DFT results

1. TiS2 (R3m), sheet, 1 layer: rev-vdW-DF2 cleavage energy 0.36 J/m²
2. YFBr2 (Immm), atomically thin sheet, number of layers: 1: rVV10 cleavage energy 0.23 J/m²
3. TaPtS2Se2 (Cm), atomically thin sheet, number of layers: 1: r²SCAN+D3(BJ) cleavage energy 0.44 J/m²
4. ordered GeSe0.5Te0.5 (Pmc21), atomically thin sheet, 3 monolayers: rev-vdW-DF2 (remark: doubtful: the cells may differ in a second way, such as a distortion that only some of them made, so their differences needn't come from the stated change) cleavage energy 0.45 J/m²
5. Th2S2SeH2 (R-3m), atomically thin sheet, 3 monolayers: r²SCAN+D3(BJ) cleavage energy 0.32 J/m²
6. CdZn2Se3 (P21/m), atomically thin sheet, number of layers: 1: rVV10 cleavage energy 0.40 J/m²
7. Al2S2Se (C2/m), atomically thin sheet, 2 monolayers: PET-MAD-S 1.6+D3(BJ) (machine-learned potential) cleavage energy 0.29 J/m²
8. BiGaSnTe (R3m), atomically thin sheet, 2 monolayers: r²SCAN+D3(BJ) cleavage energy 0.30 J/m²